Calculated properties

cubic Si [Fd-3m], cleavage along a (100) plane doped with Ge at Si sites, 1.69 Ge per nm² or 1 per 4 primitive cells of the plane, neutral cell, cut between atomic planes 1.36 Å apart by r2SCAN (remark: on a k-mesh that may miss the band edges) => theoretical band gap at large rigid separation 0.00 eV